DFT results

At the r²SCAN level, W substituting for Mo (site 2 of 4) in TaMo15 [Pm-3m] (1 in 30) shows a substitution energy E_sub of 0.0 eV.
According to HSE06+D3(BJ), Sb_Te (site 4 of 4) in orthorhombic HfSnTe₄ [Cmc2₁] (substituted fraction x = 1/24) has a substitution energy E_sub of 1.0 eV.
According to WC, In_Au (8-fold site) in orthorhombic Au₃Ca₂SnZn₄ [C222] (substituted fraction x = 1/9) (remark: doubtful: it includes the strain energy of another functional's geometry) has a substitution energy E_sub of 0.6 eV.
According to HSE06, P_S (site 2 of 2) in monoclinic Ag₂In₂S₃Te [C2] (substituted fraction x = 1/12) has a substitution energy E_sub of 1.8 eV.
At the LDA level, Bi_In in tetragonal AlIn₂Te₄ [I4̄2m] (substituted fraction x = 1/8) shows a substitution energy E_sub of 0.8 eV.
At the PBEsol level, Ba_K in cubic AsFrK₂ [Fm3̄m] (substituted fraction x = 1/16) (remark: doubtful: the k-mesh, or the interpolation on it, may be too coarse) shows a substitution energy E_sub of -0.2 eV.
According to HSE06, Fe_Mn in tetragonal MnNi₄P₃Y₂ [P4̄m2] (substituted fraction x = 1/4) has a substitution energy E_sub of 0.1 eV.
At the PBEsol level, Au_Ir in cubic IrMo₆Pt [Pm3̄] (substituted fraction x = 1/4) shows a substitution energy E_sub of 0.8 eV.
At the r²SCAN level, S_As (site 4 of 7) in monoclinic As₇In₈P [Cm] (substituted fraction x = 1/21) (remark: doubtful) shows a substitution energy E_sub of -0.1 eV.
At the MACE-MPA-0 (machine-learned potential) level, P_O in Al₂O₄Zn spinel (substituted fraction x = 1/16) shows a substitution energy E_sub of 7.7 eV.
According to r²SCAN, Au_Ag in tetragonal Ag₂ScSr [P4/mmm] (substituted fraction x = 1/16) has a substitution energy E_sub of -1.2 eV.
According to r²SCAN, As_S in orthorhombic Mg₂OS [Pmmn] (substituted fraction x = 1/8) has a substitution energy E_sub of 3.4 eV.